Computed values

Formula & Space group & Theory & Result \\
\hline
SrMgSn2 & P4/mmm & r²SCAN & field gradient Vzz (Sr) -1.25 ×10²¹ V/m²; field gradient's asymmetry (Sr) 0.00; quadrupole coupling size (Sr) 9.21 MHz; highest NQR line (Sr) 1.53 MHz; field gradient Vzz (Mg) -0.09 ×10²¹ V/m²; field gradient's asymmetry (Mg) 0.00 \\
Ba2Pd4AgSb3 & P-4m2 & r²SCAN & field gradient Vzz (Ba) -1.50 ×10²¹ V/m²; field gradient's asymmetry (Ba) 0.95; quadrupole coupling size (Ba) 8.58 MHz; highest NQR line (Ba) 4.89 MHz; field gradient Vzz (Ag) 7.14 ×10²¹ V/m²; field gradient's asymmetry (Ag) 0.00 \\
GaNa2F5 & Cmcm & r²SCAN & field gradient Vzz (Na) 0.59 ×10²¹ V/m²; field gradient's asymmetry (Na) 0.54; quadrupole coupling size (Na) 1.47 MHz; highest NQR line (Na) 0.770 MHz; field gradient Vzz (Ga) 7.31 ×10²¹ V/m²; field gradient's asymmetry (Ga) 0.17 \\
YCaBaSbO6 & F-43m & r²SCAN & field gradient Vzz (Ba) 0.00 ×10²¹ V/m²; field gradient Vzz (Ca) 0.00 ×10²¹ V/m²; field gradient Vzz (Y) 0.00 ×10²¹ V/m²; field gradient Vzz (Sb) 0.00 ×10²¹ V/m²; field gradient Vzz (O) 5.40 ×10²¹ V/m²; field gradient's asymmetry (O) 0.50 \\
Au5GaSn & P4/mmm & r²SCAN & field gradient Vzz (Ga) 0.76 ×10²¹ V/m²; field gradient's asymmetry (Ga) 0.00; quadrupole coupling size (Ga) 3.15 MHz; highest NQR line (Ga) 1.58 MHz; field gradient Vzz (Sn) 6.57 ×10²¹ V/m²; field gradient's asymmetry (Sn) 0.00 \\
Cu3Sc2Y3 & Immm & r²SCAN & field gradient Vzz (Sc) 3.34 ×10²¹ V/m²; field gradient's asymmetry (Sc) 0.28; quadrupole coupling size (Sc) 17.8 MHz; highest NQR line (Sc) 3.78 MHz \\
Cu2TbSi2 & I4/mmm & r²SCAN & field gradient Vzz (Cu) -1.38 ×10²¹ V/m²; field gradient's asymmetry (Cu) 0.00; quadrupole coupling size (Cu) 7.34 MHz; highest NQR line (Cu) 3.67 MHz; field gradient Vzz (Si) 1.23 ×10²¹ V/m²; field gradient's asymmetry (Si) 0.00 \\
AlAgSiSe4 & I-4 & r2SCAN+rVV10 & field gradient Vzz (Si) 0.77 ×10²¹ V/m²; field gradient's asymmetry (Si) 0.00; field gradient Vzz (Se) 23.4 ×10²¹ V/m²; field gradient's asymmetry (Se) 0.77 \\
Sn3InPt4Y2 & P-4m2 & r²SCAN & field gradient Vzz (Y) 2.49 ×10²¹ V/m²; field gradient's asymmetry (Y) 0.33; field gradient Vzz (In) -5.05 ×10²¹ V/m²; field gradient's asymmetry (In) 0.00; quadrupole coupling size (In) 94.3 MHz; highest NQR line (In) 15.7 MHz \\
Mg2CaAs2 & P-3m1 & r²SCAN & field gradient Vzz (Ca) -0.10 ×10²¹ V/m²; field gradient's asymmetry (Ca) 0.00; quadrupole coupling size (Ca) 0.098 MHz; highest NQR line (Ca) 0.021 MHz; field gradient Vzz (Mg) 0.26 ×10²¹ V/m²; field gradient's asymmetry (Mg) 0.00 \\
CuAgK2Cl4 & Imma & r2SCAN+rVV10 & field gradient Vzz (Ag) -14.9 ×10²¹ V/m²; field gradient's asymmetry (Ag) 0.01; field gradient Vzz (Cu) -7.50 ×10²¹ V/m²; field gradient's asymmetry (Cu) 0.07; quadrupole coupling size (Cu) 39.9 MHz; highest NQR line (Cu) 20.0 MHz \\
Y4Ga2O & I4/mmm & r²SCAN & field gradient Vzz (Ga) -3.13 ×10²¹ V/m²; field gradient's asymmetry (Ga) 0.00; quadrupole coupling size (Ga) 13.0 MHz; highest NQR line (Ga) 6.48 MHz; field gradient Vzz (O) 4.66 ×10²¹ V/m²; field gradient's asymmetry (O) 0.00 \\
HfZrNi & Fddd & r²SCAN & field gradient Vzz (Hf) -13.8 ×10²¹ V/m²; field gradient's asymmetry (Hf) 0.15; quadrupole coupling size (Hf) 1127 MHz; highest NQR line (Hf) 241 MHz; field gradient Vzz (Zr) -12.1 ×10²¹ V/m²; field gradient's asymmetry (Zr) 0.48 \\
Na2ZnB6O11 & C2/c & r²SCAN & field gradient Vzz (Na) 0.92 ×10²¹ V/m²; field gradient's asymmetry (Na) 0.64; quadrupole coupling size (Na) 2.30 MHz; highest NQR line (Na) 1.23 MHz; field gradient Vzz (Zn) 17.7 ×10²¹ V/m²; field gradient's asymmetry (Zn) 0.20 \\
Al8Mo2W & C2/m & r²SCAN & field gradient Vzz (W) -29.3 ×10²¹ V/m²; field gradient's asymmetry (W) 0.01; field gradient Vzz (Mo) -10.3 ×10²¹ V/m²; field gradient's asymmetry (Mo) 0.41; quadrupole coupling size (Mo) 5.46 MHz; highest NQR line (Mo) 1.59 MHz \\
RuMnCaO6 & P312 & r2SCAN+U & field gradient Vzz (O) -3.38 ×10²¹ V/m²; field gradient's asymmetry (O) 0.95; quadrupole coupling size (O) 2.09 MHz; highest NQR line (O) 0.558 MHz \\